freestanding Ga2O3 membrane with (100) faces and 6 cation layers, taken from the β polymorph (C2/m), indexed with a = 12.2 Å, b = 3.0 Å, c = 5.8 Å, (2×1) slab, each surface with 5 adsorbed H2O per 35 Å² | r2SCAN+rVV10 (remark: not checked against measurements) | energy referenced to the bulk β phase (space group C2/m) and free H2O molecules at 0 K: -181.0 meV per cation